## oxygen vacancy near the a-ZrO2/a-SiO2 interface, at a depth of 1.2 Å in amorphous ZrO2 from interface 1
HSE06 results
remark: one site in one model; shallow levels aren't counted; the defect moves or rebonds away from this site; a lower structure may be missing
stable charge state at the VBM of amorphous ZrO2: 2 e
most stable charge state when EF lies at the CBM of a-ZrO2: 0.00 e